[PET-MAD-S 1.6+D3(BJ) (machine-learned potential)] CdZnS2 (space group P-4m2), at 2 GPa: mean atomic volume = 21.4 Å3/atom
[GGA-PBEsol] MgPd3 (space group I4/mmm): heat of formation = -0.45 eV/atom
[GGA-PBEsol] Na₂LiRh₃O₆ (space group #12): average distance d_avg from Na to the 6 nearest atoms = 2.323 Å, average distance d_avg from Li to the 6 nearest atoms = 2.290 Å
[GFN1-xTB (tight binding)] hcp Ru (space group P63/mmc), at 3 GPa (remark: without LO-TO splitting): top zone-centre optical mode = 210 cm^-1
[r²SCAN] NbRuRhCu (space group #99), using the NbRuRhAl cell parameters: density of states within about 0.2 eV of the Fermi energy = 0.542 states/eV per atom, average Fermi velocity = 3.924 10⁵ m/s, Drude ħω_p (rms average over x, y and z) = 4.275 eV, Drude ħω_p (ab-plane component) = 4.784 eV, c-axis Drude plasma frequency = 3.010 eV, bulk resistivity × MFP, directional mean = 14.03 10⁻¹⁶ Ω m²
[PET-OMat-S (machine-learned potential)] O3-NaScO₂, biaxially strained by +1% in the (0001) plane: directionally averaged lattice thermal conductivity κ_L at 300 K = 8.395 W/m·K, in-plane (⊥ c) lattice thermal conductivity at 300 K = 10.24 W/m·K, κ_L along the c axis at 300 K = 4.705 W/m·K, lattice thermal conductivity (κ_xx + κ_yy + κ_zz)/3 at 300 K with one isotope per element = 8.397 W/m·K
[r²SCAN] rocksalt tantalum carbide (space group #225), under 4 GPa pressure: ρ(300 K) = 18.7 micro-ohm cm [experiment: TaC (fcc, Fm-3m) at ambient pressure: resistivity = 30 μΩ cm (293 K)]
[GGA-PBEsol] Ga2BAs3 (space group I-4m2): calculated lowest direct band-gap energy E_dir = 0.524 eV